First-principles data

A neutral silicon vacancy defect (site 6 of 9) in ordered Ge$_{0.5}$Si$_{4.5}$C (Pmm2) (48 atoms per supercell) was studied in OFR2, where its electronic density of states near the Fermi level (within about 0.4 eV) equals 0.103 states/eV per atom. NiCu8Ga6 (R-3) was studied in HSE06, where its electronic density of states near the Fermi level (within about 0.4 eV) equals 0.233 states/eV per atom.